| crystal | space group | system | method | remark | result |
|---|---|---|---|---|---|
| Rh | Fm3̄m | random distribution of Ir on the Rh sublattice, 5.8 defects per 100 lattice sites | LDA on PBEsol geometries | - | density of states at the Fermi level 1.2 states/(eV atom) |
| amorphous InGaZnO_x (In/Ga/Zn molar ratio 4/1/1) | - | Zn atom (bonded to 3 O; to 4 O without the defect; 2.52 Å from the defect) at an O vacancy holding one H (charge +1; as H on metal; the missing O was bonded to 3 In and 1 Zn; nearest metals In at 2.2 Å, In at 2.3 Å, Zn at 2.5 Å, In at 2.6 Å and Ga at 3.3 Å) | HSE06 on r2SCAN geometries | such values missed their lab check; a learned potential made the glass | quadrupole coupling C_Q of ⁶⁷Zn 55.0 MHz |
| aqueous HF₂⁻ attack on the Si-H bond in Si(CH₃)₃-H as a cluster model of hydrogen-rich SiC or SiCO | - | 3 additional explicit water molecules, 1 M etchant, direct pathway without adduct formation | ωB97M-V/SMD//B3LYP-D4 | this method missed its lab check | Gibbs energy barrier at 25 °C (largest rise from the reactants or any minimum reached first) 96.2 kJ/mol; log10 of the Eyring rate per bond in s⁻¹ (25 °C, 1 mol/L of etchant) -4.1; log10 of the second-order Eyring rate constant per bond in L mol⁻¹ s⁻¹ (25 °C, dilute limit) -4.1 |
| amorphous In-Ga-Zn oxide (In:Ga:Zn = 2:1:3) | - | In atom (neighbours O at 2.06, 2.08, 2.16, 2.25 and 2.40 Å; nearest metal Zn at 3.23 Å; 2.36 Å from the defect) at interstitial H (charge +1; as a hydroxyl; nearest metals In at 2.4 Å, Zn at 2.4 Å, Zn at 2.5 Å, Zn at 2.6 Å and Zn at 2.7 Å) | r2SCAN | not checked against measurements; a learned potential made the glass; without the cell's charged background, about 0.2 eV higher per unit of positive charge; with the core hole its sign may differ | initial-state In 1s binding-energy shift (relative to its element's mean in the defect-free film) 0.67 eV; initial-state In 1s binding-energy shift (relative to the same atom without the defect) 0.38 eV |